According to rev-vdW-DF2, Al(iPr-amd)I adsorbed on Al/Ni-terminated NiAl(110) (iPr-amd: N,N'-diisopropylacetamidinate) (remark: a bond is so stretched that an adsorbate may be little more than its pieces; some starts fell apart, so it may be short-lived) has a shortest Al–Ni bond length between adsorbate and surface of 2.30 angstrom, a nearest-neighbour distance from adsorbate Al to surface Al of 2.91 angstrom, a shortest I–Ni bond length between adsorbate and surface of 2.70 angstrom, a shortest I–Al bond length between adsorbate and surface of 2.97 angstrom, an intramolecular Al–C bond length of the adsorbed species of 2.35 angstrom and a maximum C-C bond length within the adsorbate of 1.53 angstrom.